formula, space group, lab value, theory, mean electron effective mass [m_e]
Cu2HO5V, No. 19, -, r²SCAN, 23.00
Bi4PbTe7, No. 164, "electron mass 0.29 m_e (strongly degenerate n-type, plasma edge reflectivity)", r2SCAN+rVV10, 0.26
Pb2PdF6, Cmce, -, r²SCAN, 2.00
Ag2BeCl4, No. 121, -, r2SCAN+rVV10, 0.41
H4K2O6Os, No. 139, -, r²SCAN, 3.00
O8P2VZr, No. 12, -, r2SCAN+U, 2.70
GeO5Sr3, No. 215, -, r²SCAN, 0.41
Bi2NpO6, No. 58, -, r²SCAN, 6.70
GePtS, No. 198, -, r²SCAN, 1.80
LaO2SeY, No. 11, -, r²SCAN, 1.10
AgBr8Ga2Rb, No. 147, -, r2SCAN+rVV10, 0.38
ErRb3S6Y2, No. 12, -, r2SCAN+rVV10, 0.55